Computed values

formula & symmetry & case & functional & remark & E$_{surf}$ [J/m2] \\
\hline
strontium tellurate (010) & P2/c, monoclinic & film 12.1 angstroms in thickness & HSE & - & 0.40 \\
Ga$_{2}$AlAsSe$_{3}$ (010) & Cm, monoclinic & film 5.8 angstroms in thickness & r2SCAN+D3(BJ)-ATM & doubtful: the cell's symmetry or starting geometry may have kept it from a lower structure & 0.66 \\